First-principles data

Task: estimate the r²SCAN on HSE06 geometries result for a Tc-for-Hf substitution in monoclinic hafnia [P2_1/c] (charge 0, spin 3/2, about C1 symmetry, nucleus: Hf with 7 O at 2.04 to 2.22 Å, 3.17 Å from the atom with the most spin) (remark: hardly checked against measurements for such a metal; the isotropic part lacks core polarization).
Answer: ¹⁷⁷Hf isotropic hyperfine parameter a_iso 10.1 MHz and axial part (A∥ − A_iso)/2 of the ¹⁷⁷Hf hyperfine tensor 0.45 MHz

Q: What does DD-PBE0 on HSE06 geometries give for a P-for-Si substitution adjacent to an Y-for-Hf substitution (PSi–YHf) in zircon-type hafnium silicate (charge -1, spin 1/2, about C1 symmetry, nucleus: Hf with 8 O at 2.08 to 2.28 Å, 3.45 Å from the atom with the most spin) (remark: this charge is never the stable one; the isotropic part lacks core polarization)?
A: The ¹⁷⁷Hf isotropic hyperfine parameter a_iso is -7.05 MHz and the axial part (A∥ − A_iso)/2 of the ¹⁷⁷Hf hyperfine tensor is 0.27 MHz.

Q: What does DD-PBE0 on HSE06 geometries give for an Al-for-Zr substitution adjacent to a Si-for-Hf substitution (AlZr–SiHf) in HfZrO4 (HZO) [Pc, No. 7] (polar orthorhombic phase, Hf and Zr in alternate (001) planes, charge 0, spin 1/2, about C1 symmetry, nucleus: Hf with 7 O at 2.09 to 2.25 Å, 3.66 Å from the atom with the most spin) (remark: a lower, rearranged state exists; the isotropic part lacks core polarization)?
A: The ¹⁷⁷Hf isotropic hyperfine parameter a_iso is -7.38 MHz and the axial part (A∥ − A_iso)/2 of the ¹⁷⁷Hf hyperfine tensor is 0.23 MHz.

Q: What does DD-PBE0 on HSE06 geometries give for a C-for-O substitution adjacent to a Hf-for-Zr substitution (CO–HfZr) in monoclinic zirconia (charge +1, spin 1/2, on the O site with 3 Zr at a mean 2.09 Å, about C1 symmetry, nucleus: Hf with 6 O at 2.08 to 2.27 Å and 1 C at 2.22 Å, part of the defect, 2.22 Å from the atom with the most spin) (remark: the isotropic part lacks core polarization)?
A: The ¹⁷⁷Hf isotropic hyperfine parameter a_iso is -14.6 MHz and the axial part (A∥ − A_iso)/2 of the ¹⁷⁷Hf hyperfine tensor is 1.47 MHz.